We ran DFT-r2SCAN on the (100) surface of WVO4 (space group Cmmm) (9.9 Å film) (remark: not the ground state) and found that its density of electronic states g(E) within roughly 0.2 eV on either side of the Fermi level is 0.318 states/eV per atom, its spin polarisation of the electronic states near the Fermi level is 65.12 % and its maximum atom-resolved spin moment is 1.563 μB.

When a (010)-oriented film of ordered Ta0.5Nb0.5 (parent-cubic {110} orientation, thickness of about 14 Å, with replacement of the outermost niobium by titanium) is calculated with DFT-PBEsol, the density of electronic states g(E) within roughly 0.2 eV on either side of the Fermi level is 1.523 states/eV per atom.

When a (110)-oriented film of RuAl intermetallic (ca. 11 Å thick, outermost aluminum exchanged for germanium) is calculated with DFT-PBE, the density of electronic states g(E) within roughly 0.2 eV on either side of the Fermi level is 0.822 states/eV per atom.

We ran DFT-PBEsol on the MnP-type PdGe (100) surface (space group Pnma, #62) (8.6 Å thick layer) and found that its density of electronic states g(E) within roughly 0.2 eV on either side of the Fermi level is 0.379 states/eV per atom.

We ran DFT-PBE on a (100) slab of NbMo intermetallic (space group Cmmm, #65) (6.5 Å thick layer) and found that its density of electronic states g(E) within roughly 0.2 eV on either side of the Fermi level is 1.920 states/eV per atom.

When the ordered W0.2Mo0.8 (110) surface (space group I4/m, #87) (9.9 Å thick layer) is calculated with RPBE, the density of electronic states g(E) within roughly 0.2 eV on either side of the Fermi level is 0.712 states/eV per atom.

We ran r²SCAN+SOC on a (110) slab of thorium sulfide ThS (space group Fm-3m, #225) (4.0 Å thick layer) (remark: doubtful) and found that its density of electronic states g(E) within roughly 0.2 eV on either side of the Fermi level is 1.018 states/eV per atom.

When the yttrium aluminum silicide Y2AlSi2 (space group Immm, #71) is calculated with PW91, the density of electronic states g(E) within roughly 0.2 eV on either side of the Fermi level is 0.473 states/eV per atom.

When a (110) slab of Ta2CuAl intermetallic (space group Pmmm, #47) (7.0 Å thick layer) is calculated with DFT-PBE, the density of electronic states g(E) within roughly 0.2 eV on either side of the Fermi level is 0.944 states/eV per atom.

We ran PBE+D3(BJ) on a two-dimensional crystal of 1T-VTe2 (2-layer stack) and found that its density of electronic states g(E) within roughly 0.2 eV on either side of the Fermi level is 0.672 states/eV per atom, its spin polarisation of the electronic states near the Fermi level is -8.76 % and its maximum atom-resolved spin moment is 0.636 μB.

We ran vdW-DF-cx on a (11-20) slab of NiPt intermetallic (space group P-6m2, #187) (8.2 Å thick layer) and found that its density of electronic states g(E) within roughly 0.2 eV on either side of the Fermi level is 1.696 states/eV per atom, its spin polarisation of the electronic states near the Fermi level is -61.15 % and its maximum atom-resolved spin moment is 0.874 μB.

We ran optB88-vdW on a sheet of Ni2SeTe (space group R3m) (4 layers) and found that its density of electronic states g(E) within roughly 0.2 eV on either side of the Fermi level is 0.755 states/eV per atom.

We ran DFT-PBEsol on a (100) slab of cobalt carbide Co2C (space group Pnnm, #58) (4.3 Å thick layer) and found that its density of electronic states g(E) within roughly 0.2 eV on either side of the Fermi level is 1.223 states/eV per atom, its spin polarisation of the electronic states near the Fermi level is -57.21 % and its maximum atom-resolved spin moment is 0.904 μB.

When the zinc blende TaC (110) surface (10.2 Å thick layer) is calculated with rev-vdW-DF2, the density of electronic states g(E) within roughly 0.2 eV on either side of the Fermi level is 0.421 states/eV per atom.

When a (010) slab of palladium nickel silicide PdNiSi2 (space group Pmmn, #59) (6.6 Å thick layer) is calculated with DFT-PBEsol, the density of electronic states g(E) within roughly 0.2 eV on either side of the Fermi level is 0.309 states/eV per atom.

When a (11-20) slab of niobium molybdenum nitride NbMoN2 (space group P-6m2, #187) (4.3 Å thick layer) is calculated with DFT-PBE, the density of electronic states g(E) within roughly 0.2 eV on either side of the Fermi level is 0.610 states/eV per atom.